First-principles data

| Crystal | System | Theory | Remark | Result |
|---|---|---|---|---|
| hydroxylated (-111) surface of monoclinic HfO2 with terminal and bridging OH coverages of 2.3 and 2.3 nm⁻², respectively | reaction O-H* + HfCl4 → O-HfCl3* + HCl at a full inhibitor layer of (dimethylamino)trimethylsilane (bound by SiMe3(NMe2) + H* → SiC3H9* + C2H7N; 3.1 per nm²), surface cell area 1.31 nm² | rev-vdW-DF2//r²SCAN+rVV10 | not checked against measurements; other bonds change too | ΔE_rxn (separated reactants → separated products) 0.73 eV |
| methylated amorphous SiO2 (a model of SiOCH), with 2.8 Si-CH3 and 1.4 OH per nm², carrying the product of O-H* + Mo(C6H6)2 → O-Mo(C6H6)(C6H6·H)* | reaction Mo(C6H6)(C6H6·H)* + H2 → Mo(C6H6·H)(H2)* + C6H6 (with the co-reactant's H-H bond parted), surface cell area 1.45 nm² | optB88-vdW//r²SCAN+rVV10 | not checked against measurements; one patch of a glass that a learned potential made; the slab may have a lower form | ΔE_rxn (separated reactants → separated products) 0.67 eV |
| amorphous Al2O3 with 7.2 OH per nm² | reaction C10H23Si* + H2 → C10H24Si + H* at a full inhibitor layer of (dimethylamino)dimethyl(octyl)silane (bound by SiMe2(nOct)(NMe2) + H* → SiC10H23* + C2H7N; 2.7 per nm²), 1.11 nm² cell | rev-vdW-DF2//r²SCAN+rVV10 | r2SCAN+rVV10 missed its lab check on layers' densities and losses; one patch of a glass that a learned potential made; the slab has a lower form | ΔEr for forming the adsorbed products from the non-interacting reactants 0.95 eV; ΔE_rxn (separated reactants → separated products) 1.85 eV; energy of desorption of the volatile product 0.90 eV |
| silicon (100) surface, 2×1 dimer reconstruction, with one hydrogen atom on each dimer atom | reaction Si-H* + Mo(NtBu)2(NMe2)2 → Si-NMe2* + MoH(NtBu)2(NMe2) (Mo(NtBu)2(NMe2)2 = bis(tert-butylimido)bis(dimethylamido)molybdenum), surface cell area 2.36 nm² | HSE06-D3(BJ)//r²SCAN+rVV10 | not checked against measurements | ΔEr for forming the adsorbed products from the non-interacting reactants -0.67 eV; ΔE_rxn (separated reactants → separated products) -0.03 eV; energy of desorption of the volatile product 0.64 eV |
| OH-passivated 4H-SiC(0001) (one Si–OH bond per topmost Si) | reaction O-H* + Ru(PhEt)(Et-chd) → O-Ru(PhEt)(Et-chd·H)* (Ru(PhEt)(Et-chd) = (1-ethyl-1,4-cyclohexadiene)(ethylbenzene)ruthenium), surface cell area 0.98 nm² | rev-vdW-DF2//r²SCAN+rVV10 | not checked against measurements; on the hexagonally stacked one of this polytype's two terraces | ΔEr for forming the adsorbed products from the non-interacting reactants 0.63 eV |
| (110) face of molybdenum with a half monolayer of atomic oxygen adsorbed in threefold hollow positions (2×1 periodicity) | reaction Ru(EtCp)2 → C14H17Ru* + H* (by C-H scission, on the surface's metal atoms; Ru(EtCp)2 = bis(ethylcyclopentadienyl)ruthenium), surface cell area 1.12 nm² | r²SCAN+rVV10 | not checked against measurements | ΔEr for forming the adsorbed products from the non-interacting reactants -1.32 eV |
| bare TiN(100) | reaction Mo(CO)6 → Mo(CO)5* + CO* at a full inhibitor layer of trimethoxy(propyl)silane (bound by Si(nPr)(OMe)3 → SiC5H13O2* + CH3O*; 1.7 per nm²), 1.78 nm² cell | optB88-vdW//r²SCAN+rVV10 | not checked against measurements | ΔEr for forming the adsorbed products from the non-interacting reactants -0.56 eV |
| bare Ru(0001) | reaction Ru(tmm)(CO)3 → Ru(tmm)(CO)2* + CO* (Ru(tmm)(CO)3 = tricarbonyl(trimethylenemethane)ruthenium) at a full inhibitor layer of (3-aminopropyl)triethoxysilane (bound by APTES → SiC9H22NO3* + ½ H2; 1.3 per nm²), 1.57 nm² cell | optB88-vdW//r²SCAN+rVV10 | not checked against measurements; the inhibitors move aside, over an unknown barrier | ΔEr for forming the adsorbed products from the non-interacting reactants -2.84 eV |
| bare (110) face of tungsten | reaction MoF6 → MoF5* + F* at a full inhibitor layer of (dimethylamino)trimethylsilane (bound by SiMe3(NMe2) → SiC5H14N* + ½ H2; 2.0 per nm²), surface cell area 1.48 nm² | optB88-vdW//r²SCAN+rVV10 | not checked against measurements; the inhibitors move aside, over an unknown barrier | ΔEr for forming the adsorbed products from the non-interacting reactants -3.99 eV |
| bare (100) face of copper | reaction HfCl4 → HfCl3* + Cl* at a full inhibitor layer of butanethiol (bound by BuSH → C4H9S* + ½ H2; 5.9 per nm²), surface cell area 1.01 nm² | rev-vdW-DF2//r²SCAN+rVV10 | not checked against measurements; includes a rearrangement of the surface; the inhibitors move aside, over an unknown barrier | ΔEr for forming the adsorbed products from the non-interacting reactants 1.16 eV |
| amorphous WO3 surface bearing 4.1 OH groups per square nanometer, a model of the native oxide on W metal | reaction Ru(tmm)(CO)3 → Ru(tmm)(CO)2* + CO (Ru(tmm)(CO)3 = tricarbonyl(trimethylenemethane)ruthenium) at a full inhibitor layer of 3-hexyne (bound by hexyne + H* → C6H11*; 2.7 per nm²), surface cell area 1.46 nm² | HSE06-D3(BJ)//r²SCAN+rVV10 | not checked against measurements; one patch of a glass that a learned potential made | ΔEr for forming the adsorbed products from the non-interacting reactants 1.59 eV; ΔE_rxn (separated reactants → separated products) 1.60 eV |
| OH-covered wurtzite CoO(0001) (5.7 bridging OH/nm²) as a model for the native oxide on Co | reaction MoO2Br2 → MoO2Br* + Br* (with one of the surface's O pulled off it and onto the Mo in the product's settled form), surface cell area 1.40 nm² | HSE06-D3(BJ)//r²SCAN+rVV10 | not checked against measurements; other bonds change too | reaction energy with the products still adsorbed and the surface annealed, referenced to the separated reactants -3.41 eV |
| NH2/NH-terminated amorphous Si3N4 (4.3 NH2/nm², 4.3 NH/nm²) | reaction [C2H4S2]H* + Hf(NMe2)4 → [C2H4S2]Hf(NMe2)3* + HNMe2 (Hf(NMe2)4 = tetrakis(dimethylamido)hafnium) at a full inhibitor layer of 1,2-ethanedithiol (bound by ethanedithiol + NH2* → C2H5S2* + NH3; 3.4 per nm²), surface cell area 1.16 nm² | optB88-vdW//r²SCAN+rVV10 | not checked against measurements; its edge-sharing tetrahedra may be unusually reactive; one patch of a glass that a learned potential made; the reference layer relaxed to a lower form; the slab has a lower form | ΔEr for forming the adsorbed products from the non-interacting reactants -2.04 eV; ΔE_rxn (separated reactants → separated products) -1.16 eV |
| Mo native oxide, modeled as a-MoO3 with 4.1 OH/nm² | reaction C6H11O* + H2O → C6H12O + OH* at a full inhibitor layer of 3-hexyne (bound by hexyne + H* → C6H11*; 2.7 per nm²), surface cell area 1.46 nm² | rev-vdW-DF2//r²SCAN+rVV10 | r2SCAN+rVV10 missed its lab check on layers' densities and losses; one patch of a glass that a learned potential made; the reference surface relaxed to a lower form | ΔEr for forming the adsorbed products from the non-interacting reactants -0.12 eV; ΔE_rxn (separated reactants → separated products) 0.54 eV; energy of desorption of the volatile product 0.66 eV |
| hydroxylated rutile SnO2(110), with 4.7 terminal OH and 4.7 bridging OH per nm² | reaction O-H* + MoCl5 → O-MoCl4* + HCl, surface cell area 1.29 nm² | rev-vdW-DF2//r²SCAN+rVV10 | not checked against measurements; other bonds change too; sensitive to the slab's thickness | ΔEr for forming the adsorbed products from the non-interacting reactants -1.06 eV; ΔE_rxn (separated reactants → separated products) -0.78 eV; energy of desorption of the volatile product 0.28 eV |
| disordered RuO2 on Ru(0001) with an OH density of 3.8 nm⁻² (ruthenium native-oxide model) | reaction AlMe3 → AlMe2* + Me* (AlMe3 = trimethylaluminium), surface cell area 1.57 nm² | r²SCAN+rVV10 | not checked against measurements; one patch of a glass that a learned potential made | ΔEr for forming the adsorbed products from the non-interacting reactants -2.56 eV |
| (0001) facet of wurtzite-type ZnO bearing 5.6 bridging hydroxyl (OH) groups per square nanometer | reaction [C4H9S]* + HfCl4 → Cl* + [C4H9S]HfCl3* at a full inhibitor layer of butanethiol (bound by BuSH + OH* → C4H9S* + H2O; 5.5 per nm²), surface cell area 1.44 nm² | r²SCAN+rVV10 | not checked against measurements; in the adsorbed product the ligand only bridges to the surface; other bonds change too; the polar slab has an unscreened field | ΔEr for forming the adsorbed products from the non-interacting reactants 0.51 eV |
| hydroxylated (0001) face of hexagonal La2O3 at an areal OH density of 10.0 nm⁻² | reaction Ru(dmbd)(CO)3 → RuC9H10O3* (in which the surface's O-H bond parts; Ru(dmbd)(CO)3 = tricarbonyl(2,3-dimethylbutadiene)ruthenium), surface cell area 1.20 nm² | r²SCAN+rVV10 | not checked against measurements; the slab has a lower form; the surface has many forms, and lower ones may exist | ΔEr for forming the adsorbed products from the non-interacting reactants -1.31 eV |
| Si0.5Ge0.5(100)-(2×1), with one H on each dimer atom | reaction Si-H* + SiCl4 → Si-Cl* + SiHCl3, 1.22 nm² cell | rev-vdW-DF2//r²SCAN+rVV10 | not checked against measurements; one random arrangement of the alloy | ΔEr for forming the adsorbed products from the non-interacting reactants -0.43 eV; ΔE_rxn (separated reactants → separated products) -0.13 eV; energy of desorption of the volatile product 0.30 eV |
| germanium (100) surface, 2×1 dimer reconstruction, with one hydrogen atom on each dimer atom | reaction Ge-H* + PH2(tBu) → Ge-tBu* + PH3 (PH2(tBu) = (tert-butyl)phosphine), surface cell area 1.28 nm² | optB88-vdW//r²SCAN+rVV10 | not checked against measurements | ΔE_rxn (separated reactants → separated products) -0.41 eV |
| adsorbate-free (111) surface of CoSi2 whose outermost trilayer is Si-Co-Si | reaction Hf(NMe2)4 → C8H23HfN4* + H* (by C-H scission; Hf(NMe2)4 = tetrakis(dimethylamido)hafnium) at a full inhibitor layer of aniline (bound by aniline → C6H6N* + H*; 3.6 per nm²), less one molecule per cell,, surface cell area 1.10 nm² | rev-vdW-DF2//r²SCAN+rVV10 | not checked against measurements | ΔEr for forming the adsorbed products from the non-interacting reactants -0.16 eV |
| bare Pt(111) | reaction Hf(NMe2)4 → C8H23HfN4* + H* (by C-H scission; Hf(NMe2)4 = tetrakis(dimethylamido)hafnium) at a full inhibitor layer of acetic acid (bound by AcOH → C2H3O2* + ½ H2; 7.2 per nm²), less one molecule per cell,, 1.67 nm² cell | rev-vdW-DF2//r²SCAN+rVV10 | not checked against measurements; a product has no bond to the surface, and might desorb | ΔEr for forming the adsorbed products from the non-interacting reactants 0.29 eV |
| Cu2O(100) with 5.6 bridging OH per nm² (a model of copper's native oxide), carrying the product of O-H* + RuCpEt(CO)2 → O-RuEt(CO)2* + CpH | reaction RuEt(CO)2* + H2 → RuH(CO)2* + C2H6, surface cell area 1.43 nm² | r²SCAN+rVV10 | not checked against measurements; its electronic state is in doubt; the path was followed in a higher electronic state; the precursor's own reaction is doubtful | ΔEr for forming the adsorbed products from the non-interacting reactants -0.01 eV; energy of desorption of the volatile product 0.34 eV |
| a-TiO2 (4.1 OH/nm²) bearing O-MoOCl3* from O-H* + MoOCl4 → O-MoOCl3* + HCl | reaction MoOCl3* + H2 → MoHOCl2* + HCl, surface cell area 1.46 nm² | HSE06-D3(BJ)//r²SCAN+rVV10 | not checked against measurements; one patch of a glass that a learned potential made | ΔEr for forming the adsorbed products from the non-interacting reactants 0.44 eV; ΔE_rxn (separated reactants → separated products) 0.84 eV; energy of desorption of the volatile product 0.40 eV |